When Sr2HfMnO6 (P4/mmm) is calculated with PBE (remark: not the ground state), the magnetization M is 0.30 μB/atom.
We ran PBE on Y3Mn13C2 (P6/mmm) and found that its magnetization M is 0.63 μB/atom.
When Ca3MnO4 (C2/m) (+1% isotropic strain within the (010) plane) is calculated with PBEsol, the magnetization M is 0.62 μB/atom.
We ran PBE on TiVO4 (Pc) (+0.75% isotropic strain within the (001) plane) and found that its magnetization M is 0.17 μB/atom.
When V3Al (Pm-3n) is calculated with SCAN, the magnetization M is 0.48 μB/atom.
We ran rev-vdW-DF2 on CrVAs2Cl2 (P-6m2) (+1% axial strain along [11-20] at fixed cross-section) (remark: doubtful) and found that its magnetization M is 0.07 μB/atom.
When PtNi5 (P2/m) is calculated with LDA (VWN), the magnetization M is 0.57 μB/atom.
When Y2CoTiO6 (Fm-3m) is calculated with PBEsol, the magnetization M is 0.08 μB/atom.
When Pt5Co3Al8 (Pmmm) is calculated with r2SCAN, the magnetization M is 0.20 μB/atom.
When TiCo2Al (P4/mmm) is calculated with r2SCAN, the magnetization M is 0.25 μB/atom. When TiCo2Al (Fm-3m) is measured, the saturation moment per atom is 0.177 μB (at 4.2 or 5 K).
When Sr2MnO4 (I4/mmm) (+1.6% biaxial strain in the (001) plane) is calculated with PBE+U, the magnetization M is 0.00 μB/atom.
When LuEu2Ni7C2 (P63/mmc) is calculated with PBE+U, the magnetization M is 1.18 μB/atom.
When KNdTe2 (R-3m) is calculated with PBEsol, the magnetization M is 0.75 μB/atom.
When SrTlV2F11 (I4/m) is calculated with r2SCAN, the magnetization M is 0.00 μB/atom.
We ran PBE+U on Ag8Cu3Co2O10 (Cm) and found that its magnetization M is 0.00 μB/atom.
We ran PBE on Ba2Co2Al (C2) and found that its magnetization M is 0.00 μB/atom.
When MnBi2Te4 (R-3m) (+3% isotropic strain within the (0001) plane) is calculated with r2SCAN, the magnetization M is 0.71 μB/atom.
When CoAg2Cu (Pmm2) is calculated with PBEsol, the magnetization M is 0.40 μB/atom.
When FeNiP2S6 (C2) is calculated with PBEsol, the magnetization M is 0.20 μB/atom.
We ran LDA on FeCo4 (I4/mmm) (+2% axial strain along [100] at fixed cross-section) and found that its magnetization M is 1.74 μB/atom. In experiments on unstrained Fe0.2Co0.8 (alloy), the saturation moment per atom is 1.95 μB.
We ran HSE06 on AlFeO3 (R3c) (remark: not the ground state) and found that its magnetization M is 1.00 μB/atom. In the lab, AlFeO3 (orthorhombic, Pna21) shows a saturation moment per atom of 0.08 μB (powder, approximate, spontaneous magnetization per Fe).
When Fe (I4/mmm) is calculated with r2SCAN, the magnetization M is 0.00 μB/atom. Measurements on Fe (bct, I4/mmm) find a saturation moment per atom of 2.2 μB (40 K, 0.8 nm film on MgO(001), Au capped, polarised neutron reflection).
We ran r2SCAN+rVV10 on CrTaTe4 (P2/m) (ferromagnetic configuration) and found that its magnetization M is 0.46 μB/atom.
When GaVS2Se2 (P-4m2) (-4.5% biaxial strain in the (001) plane, other dimensions held) is calculated with LDA, the magnetization M is 0.16 μB/atom.
We ran revPBE on ScBi2FeO6 (R3) (+3% biaxial strain in the (0001) plane) and found that its magnetization M is 0.50 μB/atom.
We ran revPBE on RuIr2VO8 (Cmm2) (same cell size and shape as RuIr2NbO8) and found that its magnetization M is 0.07 μB/atom.
When FeAl (Pm-3m) (pressurized to 2.5 GPa) is calculated with LDA, the magnetization M is 0.34 μB/atom.
When MnSe (I-4m2) (+1% isotropic strain within the (110) plane) is calculated with LDA, the magnetization M is 0.00 μB/atom.
When Cs2NiO2 (I4/mmm) is calculated with HSEsol, the magnetization M is 0.40 μB/atom.
We ran PBE on BaMn2Bi2 (I4/mmm) (+1.2% biaxial strain in the (100) plane) and found that its magnetization M is 0.00 μB/atom.
We ran PBE on FeNi2TeO6 (R3) (-1% biaxial strain in the (0001) plane) (remark: not the ground state; doubtful) and found that its magnetization M is 0.80 μB/atom.
We ran PBE on CaFeOS (Cmcm) and found that its magnetization M is 1.00 μB/atom.